First-principles data

PBE+D3(BJ) gives romarchite (tin monoxide) (+1.5% biaxial strain in the (001) plane) a perpendicular strain ε⊥ along the (001) normal of -1.031 %.
GGA-PBE predicts that Eu2OTe (space group R-3m, rhombohedral) (+0.8% uniaxial strain along [11-20]) (remark: doubtful) has a N(E) within ~0.2 eV of EF of 0.575 states/eV per atom and a spin polarisation near the Fermi level of 95.01 %.
PET-OMat-S (machine-learned potential) predicts that CoCuAl2 (space group P4/mmm, tetragonal) has a second-order elastic constant C44 of 111.2 GPa, a Poisson's ratio (Hill) of 0.295, a polycrystalline longitudinal elastic wave velocity vl of 6.233 km s⁻¹, a transverse acoustic velocity vT in polycrystalline form of 3.358 km s⁻¹ and a Debye temperature ΘD from the average sound velocity of 481.6 K.
optB88-vdW gives Bi2FeAlO6 (space group P4/mmm, tetragonal) (at 6 GPa) a N(E) within ~0.2 eV of EF of 0.325 states/eV per atom and a spin polarisation near the Fermi level of -60.19 %.